Q: What does r2SCAN give for Zn replacing Al in ordered Ga0.5Al0.5P0.5As0.5 (Pmm2) (1 in 8)?
A: The calculated largest energy gap near the Fermi level is 1.474 eV and the calculated E_LUMO − E_HOMO is 0.000 eV.

Q: What does HSE06 give for MgCd2Zn3Se6 (Cm)?
A: The calculated largest energy gap near the Fermi level is 2.128 eV and the calculated E_LUMO − E_HOMO is 2.128 eV.

Q: What does HISS give for HfTi2SiC4 (P3m1)?
A: The calculated largest energy gap near the Fermi level is 1.713 eV and the calculated E_LUMO − E_HOMO is 1.713 eV.

Q: What does HSE06 give for Hf substituting for Mg (3-fold site) in Mg3BN3 (P63/mmc) (1 in 18) (remark: doubtful: the moment doesn't fit the electron count, so bands are partly filled on this k-mesh)?
A: The calculated largest energy gap near the Fermi level is 1.306 eV, the calculated E_LUMO − E_HOMO is 0.000 eV, the total magnetization of the cell is 1 Bohr magnetons and the maximum local spin moment is 0.184 Bohr magnetons.

Q: What does r2SCAN+D4 give for the neutral Sr vacancy (site 2 of 2) in NaSr2LaS4 (P2/m) (32-atom cell)?
A: The calculated largest energy gap near the Fermi level is 1.923 eV and the calculated E_LUMO − E_HOMO is 0.000 eV.

Q: What does r2SCAN give for Ga replacing Zr in cubic ZrV2O7 (Pa-3) (1 in 4)?
A: The calculated largest energy gap near the Fermi level is 2.853 eV and the calculated E_LUMO − E_HOMO is 0.000 eV.
In experiments on undoped ZrV2O7 (Pa-3), the optical gap is 2.05 eV (ceramic, 298 K, UV-vis absorption).

Task: estimate the HSE06 result for Sb replacing Ge (site 1 of 8) in ordered GeS0.125Se0.75Te0.125 (Pm) (1 in 16).
Answer: calculated largest energy gap near the Fermi level 0.989 eV and calculated E_LUMO − E_HOMO 0.000 eV

Task: estimate the TPSSh result for InGaBP3 (Imm2).
Answer: calculated largest energy gap near the Fermi level 1.055 eV and calculated E_LUMO − E_HOMO 1.055 eV

Q: What does TASK give for SrPb2SnTe4 (P4/mmm)?
A: The calculated largest energy gap near the Fermi level is 1.433 eV and the calculated E_LUMO − E_HOMO is 1.433 eV.

Task: estimate the HSE06 result for GaAl2P2Sb (Imm2).
Answer: calculated largest energy gap near the Fermi level 1.458 eV and calculated E_LUMO − E_HOMO 1.458 eV

Q: What does DD-RSH-CAM give for ordered Ga0.25Al0.75P0.25As0.75 (P3m1)?
A: The calculated largest energy gap near the Fermi level is 2.208 eV and the calculated E_LUMO − E_HOMO is 2.208 eV.

Q: What does PBEsol+U give for Bi replacing Se (next to 1 Ca, 4 Mg and 1 Mn) in CaMg2MnSe4 (Fmmm) (1 in 16)?
A: The calculated largest energy gap near the Fermi level is 0.487 eV and the calculated E_LUMO − E_HOMO is 0.000 eV.